DFT results

Formula & Theory & Remark & Result \\
\hline
surface reaction NHNH_ads → NHN_ads + H_ads on single-crystal Mo(321) & rev-vdW-DF2 & - & r(N···H) of the scissile bond in the transition structure 1.31 Å; modulus of the imaginary harmonic frequency of the transition structure on a rigid slab 1121 cm⁻¹; Bader charge on the adsorbate in the transition state (net) -1.28 e; ZPE correction to E$_a$,fwd -0.19 eV \\
surface reaction Ta(NH$_2$)F$_3$(ads) → Ta(HF)(NH)F$_2$(ads) on N-terminated ε-TaN(10$\bar{1}$1) & rev-vdW-DF2 & - & r(N···H) of the scissile bond in the transition structure 2.10 Å; TS F···H distance (bond formation) 0.95 Å; modulus of the imaginary harmonic frequency of the transition structure on a rigid slab 80 cm⁻¹; Bader charge on the adsorbate in the transition state (net) -0.37 e; ZPE correction to E$_a$,fwd -0.13 eV \\
reaction N$_2$H$_4$* + O* → NH$_2$NH* + OH* on the Ru(10$\bar{1}$1) surface & rev-vdW-DF2 & the barrier may be too low, as DFT didn't follow the whole path & r(N···H) of the scissile bond in the transition structure 1.31 Å; TS H···O distance (bond formation) 1.20 Å; modulus of the imaginary harmonic frequency of the transition structure on a rigid slab 1040 cm⁻¹; Bader charge on the adsorbate in the transition state (net) -0.72 e; ZPE correction to E$_a$,fwd -0.14 eV \\
Mo(NH$_2$)F*-to-Mo(HF)(NH)* conversion on Mo/N-terminated beta-Mo$_2$N(001) & rev-vdW-DF2 & - & r(N···H) of the scissile bond in the transition structure 2.68 Å; TS F···H distance (bond formation) 0.95 Å; modulus of the imaginary harmonic frequency of the transition structure on a rigid slab 187 cm⁻¹; Bader charge on the adsorbate in the transition state (net) -0.24 e; ZPE correction to E$_a$,fwd -0.12 eV \\
elementary step *Ti(NH$_3$)I$_4$ → *Ti(NH$_2$)(HI)I$_3$ on the N/Ti-terminated (100) surface of TiN & rev-vdW-DF2 & further bonds break past the saddle & r(N···H) of the scissile bond in the transition structure 1.53 Å; TS I···H distance (bond formation) 1.80 Å; modulus of the imaginary harmonic frequency of the transition structure on a rigid slab 418 cm⁻¹; Bader charge on the adsorbate in the transition state (net) -0.68 e; ZPE correction to E$_a$,fwd -0.19 eV \\
surface reaction CH$_3$CNHCH_ads → CH$_3$CNCH_ads + H_ads on single-crystal Ir(111) & rev-vdW-DF2 & - & r(N···H) of the scissile bond in the transition structure 1.48 Å; modulus of the imaginary harmonic frequency of the transition structure on a rigid slab 1120 cm⁻¹; Bader charge on the adsorbate in the transition state (net) -0.30 e; ZPE correction to E$_a$,fwd -0.24 eV \\